Computed values

PBEsol on HSE06 geometries predicts that a complex of H in an interstitial position and a Mg dopant on a Zr site in m-ZrO₂ (charge 0, spin 1/2, about C1 symmetry, nucleus: Zr with 7 O at 2.05 to 2.31 Å, 2.12 Å from the atom with the most spin) (remark: this charge is never the stable one; the isotropic part lacks core polarization) has a ⁹¹Zr dipolar hyperfine term T (A∥ = a_iso + 2T) of 0.28 MHz.